Relaxed structures from a DFT study of Pt on Al's site at the 1/2⟨110⟩ 60° dislocation in Al (Fm-3m)

They can include metastable forms and reference structures, such as a clean host or a free molecule. Learned potentials proposed many of the starting structures, and made any amorphous part.

The defect in the dipole's cell (Al629Pt), relaxed in PBEsol with the first 426 atoms held:
630
Lattice="43.3893 0 -0.7098 1.2841 27.7781 0.7352 0 0 8.5178" pbc="T T T"
Al 25.912 0.876 -0.267
Al 20.826 1.059 -0.305
Al 42.283 10.453 -0.291
Al 27.617 3.15 -0.191
Al 22.583 3.271 -0.233
Al 24.313 5.518 -0.17
Al 40.767 8.048 -0.192
Al 32.639 3.179 -0.118
Al 37.671 3.33 -0.068
Al 29.294 5.449 -0.14
Al 34.268 5.519 -0.109
Al 39.254 5.678 -0.104
Al 26.018 7.792 -0.125
Al 30.944 7.769 -0.119
Al 21.109 7.94 -0.125
Al 35.867 7.873 -0.133
Al 22.811 10.21 -0.08
Al 41.154 1.187 -0.003
Al 42.734 3.523 -0.03
Al 24.48 12.485 -0.044
Al 2.209 8.272 0.344
Al 3.698 10.674 0.251
Al 23.665 24.211 0.286
Al 0.896 5.864 0.652
Al 2.873 1.386 0.794
Al 4.491 3.717 0.83
Al 44.328 24.488 0.819
Al 8.019 1.49 0.991
Al 23.372 0.953 1.127
Al 18.273 1.177 1.109
Al 13.153 1.408 1.09
Al 9.747 3.768 1.118
Al 6.125 5.994 1.135
Al 25.104 3.194 1.203
Al 20.053 3.373 1.179
Al 14.944 3.61 1.175
Al 21.814 5.596 1.242
Al 43.195 8.152 1.166
Al 30.129 3.143 1.265
Al 35.153 3.246 1.332
Al 26.805 5.466 1.262
Al 31.78 5.468 1.298
Al 36.758 5.592 1.316
Al 16.768 5.804 1.251
Al 41.759 5.77 1.322
Al 11.492 6.012 1.274
Al 28.48 7.762 1.299
Al 33.406 7.808 1.298
Al 23.559 7.853 1.292
Al 18.676 8.045 1.302
Al 38.322 7.954 1.264
Al 13.914 8.303 1.338
Al 25.244 10.131 1.331
Al 40.196 3.424 1.367
Al 9.278 8.399 1.398
Al 20.391 10.314 1.353
Al 15.6 10.571 1.396
Al 22.07 12.585 1.393
Al 17.28 12.84 1.433
Al 10.841 10.766 1.463
Al 12.485 13.056 1.479
Al 18.94 15.113 1.468
Al 14.131 15.335 1.505
Al 9.285 15.421 1.545
Al 20.624 17.385 1.509
Al 15.8 17.611 1.541
Al 2.543 26.828 1.519
Al 4.59 8.361 1.597
Al 6.091 10.733 1.584
Al 7.673 13.087 1.55
Al 4.438 15.35 1.617
Al 6.042 17.709 1.586
Al 10.927 17.733 1.557
Al 22.338 19.655 1.564
Al 2.744 19.945 1.594
Al 17.502 19.881 1.586
Al 12.593 20.028 1.586
Al 7.667 20.05 1.58
Al 19.306 22.127 1.638
Al 4.342 22.299 1.57
Al 14.298 22.302 1.631
Al 9.317 22.37 1.6
Al 5.97 24.639 1.578
Al 7.621 26.969 1.622
Al 2.851 12.971 1.67
Al 21.102 24.333 1.704
Al 16.026 24.549 1.694
Al 10.992 24.67 1.651
Al 12.698 26.944 1.728
Al 1.298 10.569 1.763
Al 22.895 26.523 1.777
Al 17.784 26.762 1.766
Al 1.9 3.621 2.147
Al 0.314 1.288 2.159
Al 3.465 5.945 2.217
Al 43.389 26.731 2.198
Al 5.437 1.463 2.298
Al 7.12 3.751 2.441
Al 43.83 12.869 2.449
Al 20.826 1.059 2.534
Al 15.714 1.298 2.523
Al 10.59 1.477 2.476
Al 42.283 10.453 2.548
Al 25.912 0.876 2.572
Al 27.617 3.15 2.649
Al 22.583 3.271 2.606
Al 17.508 3.488 2.596
Al 12.357 3.721 2.583
Al 40.767 8.048 2.648
Al 32.639 3.179 2.722
Al 29.294 5.449 2.7
Al 24.312 5.518 2.669
Al 34.268 5.519 2.73
Al 19.304 5.694 2.663
Al 39.254 5.678 2.736
Al 14.176 5.92 2.684
Al 8.78 6.023 2.666
Al 26.018 7.792 2.714
Al 30.943 7.769 2.72
Al 21.109 7.94 2.714
Al 35.867 7.873 2.706
Al 16.274 8.166 2.736
Al 41.154 1.187 2.837
Al 37.671 3.33 2.771
Al 42.734 3.523 2.809
Al 11.592 8.408 2.785
Al 22.811 10.21 2.76
Al 17.988 10.436 2.791
Al 13.221 10.698 2.846
Al 24.48 12.485 2.796
Al 19.672 12.708 2.832
Al 6.946 8.365 2.88
Al 8.466 10.761 2.934
Al 14.886 12.964 2.875
Al 10.078 13.096 2.929
Al 21.332 14.981 2.868
Al 16.541 15.235 2.907
Al 11.711 15.399 2.942
Al 18.22 17.507 2.947
Al 5.264 13.044 3.023
Al 6.861 15.402 2.995
Al 3.602 17.651 3.031
Al 8.484 17.739 2.988
Al 13.367 17.689 2.969
Al 19.935 19.776 2.998
Al 5.204 20.01 3.003
Al 15.051 19.967 3.008
Al 10.131 20.057 3.002
Al 1.852 22.226 2.984
Al 6.83 22.35 3.002
Al 11.806 22.353 3.037
Al 3.457 24.572 2.968
Al 8.481 24.676 3.034
Al 5.082 26.911 2.983
Al 3.698 10.674 3.091
Al 2.017 15.271 3.087
Al 21.842 22.017 3.05
Al 16.796 22.224 3.058
Al 23.665 24.211 3.125
Al 18.557 24.448 3.121
Al 13.506 24.626 3.097
Al 10.161 26.978 3.105
Al 2.209 8.272 3.184
Al 20.337 26.644 3.191
Al 15.237 26.868 3.173
Al 0.896 5.864 3.491
Al 2.873 1.386 3.633
Al 4.491 3.717 3.669
Al 44.328 24.488 3.658
Al 8.019 1.49 3.83
Al 18.273 1.177 3.948
Al 13.153 1.408 3.929
Al 23.372 0.953 3.966
Al 25.104 3.194 4.042
Al 20.053 3.373 4.018
Al 14.944 3.61 4.014
Al 9.747 3.768 3.958
Al 6.125 5.994 3.974
Al 43.195 8.152 4.005
Al 30.129 3.143 4.105
Al 26.805 5.466 4.102
Al 31.78 5.468 4.137
Al 21.814 5.596 4.082
Al 16.768 5.804 4.09
Al 11.492 6.012 4.114
Al 28.48 7.762 4.138
Al 33.406 7.808 4.137
Al 23.559 7.853 4.131
Al 18.676 8.045 4.142
Al 38.322 7.954 4.104
Al 35.153 3.246 4.171
Al 40.196 3.424 4.206
Al 36.758 5.592 4.155
Al 41.759 5.77 4.161
Al 13.914 8.303 4.177
Al 9.278 8.399 4.238
Al 25.244 10.131 4.17
Al 20.391 10.314 4.192
Al 15.6 10.571 4.235
Al 22.07 12.585 4.233
Al 10.841 10.766 4.302
Al 17.28 12.84 4.272
Al 12.485 13.056 4.318
Al 18.94 15.113 4.308
Al 14.131 15.335 4.344
Al 20.624 17.385 4.349
Al 4.59 8.361 4.436
Al 6.091 10.733 4.423
Al 7.673 13.087 4.389
Al 9.285 15.421 4.384
Al 15.8 17.611 4.38
Al 6.042 17.709 4.425
Al 10.927 17.733 4.397
Al 22.338 19.655 4.403
Al 2.744 19.945 4.433
Al 17.502 19.881 4.426
Al 12.593 20.028 4.425
Al 7.667 20.05 4.419
Al 4.342 22.299 4.409
Al 9.317 22.37 4.44
Al 5.97 24.639 4.417
Al 2.543 26.828 4.358
Al 2.851 12.971 4.509
Al 4.438 15.35 4.456
Al 19.306 22.127 4.477
Al 14.298 22.302 4.47
Al 21.102 24.333 4.543
Al 16.026 24.549 4.533
Al 10.992 24.67 4.49
Al 7.621 26.969 4.461
Al 1.298 10.569 4.602
Al 22.895 26.523 4.617
Al 17.784 26.762 4.605
Al 12.698 26.944 4.567
Al 0.314 1.288 4.998
Al 1.9 3.621 4.986
Al 43.389 26.731 5.037
Al 5.437 1.463 5.137
Al 3.465 5.945 5.056
Al 10.59 1.477 5.316
Al 7.12 3.751 5.281
Al 43.83 12.869 5.289
Al 25.912 0.876 5.411
Al 20.826 1.059 5.374
Al 15.714 1.298 5.362
Al 22.583 3.271 5.445
Al 17.508 3.488 5.436
Al 12.357 3.721 5.422
Al 42.283 10.453 5.387
Al 27.617 3.15 5.488
Al 29.294 5.449 5.539
Al 24.312 5.518 5.508
Al 19.304 5.694 5.502
Al 14.176 5.92 5.523
Al 8.78 6.023 5.506
Al 35.867 7.873 5.545
Al 40.767 8.048 5.487
Al 32.639 3.179 5.561
Al 37.671 3.33 5.61
Al 42.734 3.523 5.648
Al 34.268 5.519 5.57
Al 39.254 5.678 5.575
Al 26.018 7.792 5.553
Al 30.944 7.769 5.56
Al 21.109 7.94 5.553
Al 16.274 8.166 5.576
Al 11.592 8.408 5.624
Al 22.811 10.21 5.599
Al 17.988 10.436 5.63
Al 24.48 12.485 5.635
Al 41.154 1.187 5.676
Al 6.946 8.365 5.72
Al 13.221 10.698 5.685
Al 19.672 12.708 5.671
Al 14.886 12.964 5.714
Al 21.332 14.981 5.707
Al 16.541 15.235 5.746
Al 8.466 10.761 5.773
Al 10.078 13.096 5.768
Al 6.861 15.402 5.835
Al 11.711 15.399 5.781
Al 18.22 17.507 5.787
Al 8.484 17.739 5.827
Al 13.367 17.689 5.809
Al 19.935 19.776 5.837
Al 5.204 20.01 5.842
Al 15.051 19.967 5.847
Al 10.131 20.057 5.841
Al 1.852 22.226 5.823
Al 6.83 22.35 5.841
Al 3.457 24.572 5.807
Al 5.082 26.911 5.823
Al 3.698 10.674 5.93
Al 5.264 13.044 5.863
Al 2.017 15.271 5.926
Al 3.602 17.651 5.871
Al 21.842 22.017 5.889
Al 16.796 22.224 5.897
Al 11.806 22.353 5.877
Al 13.506 24.626 5.936
Al 8.481 24.676 5.873
Al 10.161 26.978 5.945
Al 2.209 8.272 6.023
Al 23.665 24.211 5.965
Al 18.557 24.448 5.96
Al 20.337 26.644 6.031
Al 15.237 26.868 6.012
Al 0.896 5.864 6.33
Al 2.873 1.386 6.472
Al 4.491 3.717 6.508
Al 44.328 24.488 6.497
Al 8.019 1.49 6.669
Al 23.372 0.953 6.806
Al 18.273 1.177 6.787
Al 13.153 1.408 6.769
Al 9.747 3.768 6.797
Al 6.125 5.994 6.814
Al 43.195 8.152 6.845
Al 30.129 3.143 6.944
Al 25.104 3.194 6.882
Al 20.053 3.373 6.858
Al 14.944 3.61 6.853
Al 26.805 5.466 6.941
Al 21.814 5.596 6.921
Al 16.768 5.804 6.929
Al 38.322 7.954 6.943
Al 35.153 3.246 7.01
Al 40.196 3.424 7.046
Al 31.78 5.468 6.976
Al 36.758 5.592 6.995
Al 41.759 5.77 7
Al 11.493 6.012 6.953
Al 28.48 7.762 6.977
Al 33.406 7.808 6.976
Al 23.559 7.853 6.971
Al 18.676 8.045 6.981
Al 13.914 8.303 7.016
Al 25.244 10.131 7.01
Al 20.391 10.314 7.032
Al 9.278 8.399 7.077
Al 15.6 10.571 7.074
Al 10.841 10.766 7.142
Al 22.07 12.585 7.072
Al 17.28 12.84 7.112
Al 18.94 15.113 7.147
Al 7.673 13.087 7.228
Al 12.485 13.056 7.157
Al 14.131 15.335 7.183
Al 9.285 15.421 7.223
Al 20.624 17.385 7.188
Al 15.8 17.611 7.219
Al 10.927 17.733 7.236
Al 22.338 19.655 7.243
Al 4.342 22.299 7.248
Al 2.543 26.828 7.197
Al 4.59 8.361 7.275
Al 6.091 10.733 7.262
Al 2.851 12.971 7.348
Al 4.438 15.35 7.295
Al 6.042 17.709 7.265
Al 2.744 19.945 7.273
Al 17.502 19.881 7.265
Al 12.593 20.028 7.264
Al 7.667 20.05 7.258
Al 19.306 22.127 7.316
Al 14.298 22.302 7.31
Al 9.317 22.37 7.279
Al 5.97 24.639 7.256
Al 10.992 24.67 7.33
Al 7.621 26.969 7.301
Al 1.298 10.569 7.442
Al 21.102 24.333 7.382
Al 16.026 24.549 7.372
Al 17.784 26.762 7.445
Al 12.698 26.944 7.406
Al 22.895 26.523 7.456
Al 0.314 1.288 7.838
Al 1.9 3.621 7.826
Al 3.465 5.945 7.895
Al 43.389 26.731 7.876
Al 5.437 1.463 7.977
Al 7.12 3.751 8.12
Al 43.83 12.869 8.128
Al 15.714 1.298 8.202
Al 10.59 1.477 8.155
Al 17.508 3.488 8.275
Al 12.357 3.721 8.262
Al 19.304 5.694 8.341
Al 8.78 6.023 8.345
Al 14.176 5.92 8.362
Al 16.274 8.166 8.415
Al 11.592 8.408 8.464
Al 17.988 10.436 8.47
Al 13.221 10.698 8.524
Al 19.672 12.708 8.511
Al 21.332 14.981 8.546
Al 6.946 8.365 8.559
Al 8.466 10.761 8.613
Al 14.886 12.964 8.553
Al 10.078 13.096 8.607
Al 16.541 15.235 8.586
Al 11.711 15.399 8.621
Al 18.22 17.507 8.626
Al 13.367 17.689 8.648
Al 3.457 24.572 8.647
Al 5.264 13.044 8.702
Al 6.861 15.402 8.674
Al 3.602 17.651 8.71
Al 8.484 17.739 8.667
Al 19.935 19.776 8.677
Al 5.204 20.01 8.681
Al 15.051 19.967 8.687
Al 10.131 20.057 8.68
Al 21.842 22.017 8.728
Al 1.852 22.226 8.663
Al 16.796 22.224 8.737
Al 6.83 22.35 8.681
Al 11.806 22.353 8.716
Al 8.481 24.676 8.713
Al 5.082 26.911 8.662
Al 2.017 15.271 8.766
Al 18.557 24.448 8.8
Al 13.506 24.626 8.776
Al 10.161 26.978 8.784
Al 20.337 26.644 8.87
Al 15.237 26.868 8.852
Al 39.008 12.649 -0.267
Al 37.443 10.247 -0.19
Al 34.175 12.485 -0.165
Al 30.993 0.844 -0.149
Al 27.685 10.088 -0.097
Al 32.572 10.109 -0.13
Al 29.33 12.402 -0.09
Al 30.939 14.726 -0.103
Al 36.058 0.982 -0.047
Al 26.128 14.768 -0.023
Al 32.506 21.745 0.244
Al 27.11 21.81 0.177
Al 28.863 24.044 0.342
Al 25.456 26.414 0.369
Al 30.587 26.33 0.461
Al 34.114 24.008 0.704
Al 35.718 26.412 0.696
Al 39.265 24.29 0.804
Al 40.842 26.628 0.761
Al 41.225 19.772 0.944
Al 37.705 21.945 0.861
Al 42.747 22.141 0.861
Al 42.992 15.174 1.011
Al 39.722 17.365 1.042
Al 41.42 12.757 1.094
Al 38.176 14.948 1.135
Al 36.34 19.567 1.058
Al 28.45 0.844 1.194
Al 39.868 10.345 1.186
Al 36.592 12.549 1.205
Al 34.911 17.154 1.19
Al 33.527 0.903 1.329
Al 30.129 10.083 1.309
Al 35.009 10.168 1.263
Al 31.757 12.418 1.297
Al 33.353 14.798 1.26
Al 30.161 17.059 1.349
Al 38.609 1.087 1.396
Al 26.902 12.423 1.355
Al 28.533 14.726 1.363
Al 23.725 14.857 1.424
Al 25.395 17.124 1.446
Al 31.69 19.417 1.373
Al 27.034 19.413 1.501
Al 1.167 17.57 1.647
Al 29.848 21.782 1.607
Al 24.43 21.901 1.614
Al 26.248 24.101 1.709
Al 31.471 24.071 1.84
Al 28.017 26.342 1.818
Al 33.18 26.333 2.029
Al 36.724 24.207 2.203
Al 41.805 24.394 2.231
Al 38.295 26.531 2.161
Al 43.674 19.863 2.328
Al 35.233 21.884 2.273
Al 40.245 22.047 2.287
Al 42.13 17.476 2.405
Al 38.78 19.673 2.412
Al 40.581 15.062 2.489
Al 37.292 17.274 2.514
Al 37.442 10.251 2.65
Al 39.008 12.649 2.574
Al 35.764 14.851 2.622
Al 34.019 19.477 2.592
Al 30.994 0.84 2.688
Al 27.685 10.087 2.742
Al 32.57 10.108 2.712
Al 29.328 12.398 2.75
Al 34.176 12.469 2.673
Al 30.94 14.729 2.737
Al 32.516 17.076 2.717
Al 36.063 0.988 2.791
Al 26.127 14.765 2.818
Al 27.773 17.055 2.826
Al 23.015 17.252 2.902
Al 29.349 19.42 2.885
Al 24.706 19.519 2.958
Al 27.106 21.808 3.014
Al 32.479 21.816 3.058
Al 28.851 24.047 3.177
Al 25.457 26.414 3.208
Al 30.585 26.335 3.299
Al 35.73 26.423 3.538
Al 34.114 24.074 3.559
Al 39.271 24.296 3.647
Al 40.845 26.632 3.6
Al 37.743 21.955 3.718
Al 42.744 22.138 3.701
Al 41.221 19.769 3.781
Al 41.422 12.758 3.932
Al 42.991 15.172 3.85
Al 39.709 17.367 3.873
Al 36.359 19.572 3.926
Al 28.451 0.842 4.035
Al 39.868 10.346 4.024
Al 36.594 12.552 4.046
Al 38.175 14.96 3.968
Al 34.897 17.189 4.037
Al 35.009 10.171 4.104
Al 31.755 12.419 4.136
Al 33.356 14.774 4.101
Al 33.526 0.903 4.169
Al 38.609 1.087 4.236
Al 30.128 10.079 4.151
Al 26.902 12.422 4.195
Al 28.536 14.728 4.203
Al 30.145 17.063 4.19
Al 31.701 19.461 4.235
Al 23.727 14.859 4.264
Al 25.397 17.126 4.289
Al 27.036 19.414 4.346
Al 29.826 21.79 4.44
Al 1.167 17.57 4.488
Al 24.429 21.9 4.454
Al 26.247 24.102 4.551
Al 31.458 24.083 4.676
Al 28.019 26.342 4.659
Al 33.177 26.339 4.879
Al 36.721 24.203 5.047
Al 38.295 26.531 5.003
Al 35.202 21.873 5.081
Al 40.249 22.047 5.132
Al 41.804 24.394 5.071
Al 42.128 17.476 5.24
Al 43.673 19.864 5.167
Al 40.58 15.064 5.329
Al 38.796 19.666 5.251
Al 39.009 12.649 5.409
Al 37.294 17.261 5.364
Al 30.992 0.842 5.531
Al 32.571 10.108 5.55
Al 37.441 10.25 5.489
Al 34.176 12.468 5.516
Al 35.766 14.851 5.453
Al 32.52 17.078 5.52
Al 36.063 0.985 5.633
Al 27.685 10.088 5.581
Al 29.329 12.401 5.59
Al 30.941 14.732 5.576
Al 34.009 19.488 5.578
Al 26.128 14.766 5.656
Al 27.778 17.059 5.67
Al 23.014 17.251 5.743
Al 29.358 19.426 5.731
Al 24.704 19.518 5.798
Al 27.107 21.81 5.856
Al 32.438 21.849 5.887
Al 28.848 24.049 6.022
Al 25.454 26.415 6.048
Al 30.587 26.324 6.148
Al 34.129 24.058 6.402
Al 35.728 26.426 6.378
Al 40.84 26.627 6.442
Al 42.748 22.14 6.542
Al 39.262 24.289 6.488
Al 41.227 19.77 6.624
Al 37.705 21.933 6.554
Al 42.992 15.173 6.69
Al 39.718 17.366 6.715
Al 41.42 12.757 6.772
Al 38.176 14.946 6.809
Al 36.397 19.511 6.785
Al 28.449 0.842 6.874
Al 35.008 10.167 6.945
Al 39.869 10.346 6.863
Al 36.592 12.548 6.886
Al 33.353 14.797 6.941
Al 34.91 17.157 6.884
Al 33.525 0.906 7.009
Al 30.131 10.083 6.989
Al 26.904 12.425 7.034
Al 31.758 12.418 6.974
Al 28.537 14.732 7.042
Al 30.173 17.077 7.027
Al 38.604 1.083 7.076
Al 23.726 14.857 7.102
Al 25.396 17.125 7.129
Al 31.723 19.485 7.091
Al 27.035 19.415 7.184
Al 1.167 17.571 7.326
Al 29.842 21.79 7.288
Al 24.431 21.901 7.294
Al 26.247 24.102 7.39
Al 31.492 24.056 7.532
Al 28.017 26.341 7.5
Al 33.18 26.332 7.718
Al 38.279 26.515 7.843
Al 35.132 21.725 7.918
Al 36.681 24.167 7.88
Al 41.805 24.392 7.91
Al 43.677 19.863 8.007
Al 40.232 22.041 7.967
Al 42.128 17.476 8.081
Al 38.78 19.66 8.103
Al 40.583 15.061 8.17
Al 37.34 17.225 8.207
Al 35.76 14.869 8.297
Pt 34.042 19.277 8.322
Al 32.524 17.093 8.376
Al 27.788 17.059 8.505
Al 23.013 17.25 8.581
Al 29.362 19.422 8.558
Al 24.703 19.519 8.637
